Ta2NbN3 in P-62m; MACE-MPA-0 (machine-learned potential); energy of formation -1.02 eV per atom
Mg3InC in Pm-3m, No. 221; PBE; volume 18.9 Å³ per atom
TiPt2Al in P4mm, No. 99; PET-OMAD-S (machine-learned potential); lowest optical phonon at the zone centre (negative if imaginary) 79.87 cm⁻¹
CaCl2 (calcium dichloride) in Fm-3m, No. 225; HSE06@PBE; computed smallest direct gap 6.413 eV [expt.: CaCl2 (Pnnm): band gap = 10.5 eV (single crystal, XPS and quantum yield)]